tetragonal MoNi2Si2 (space group P4/mbm) was studied in PET-OMat-S (machine-learned potential), where its Hill-averaged shear modulus GH equals 101.9 GPa, its E_Hill equals 262.2 GPa, its elastic stiffness constant C11 equals 381.4 GPa, its elastic stiffness constant C12 equals 123.6 GPa, its elastic stiffness constant C13 equals 117.0 GPa and its elastic stiffness constant C33 equals 368.2 GPa.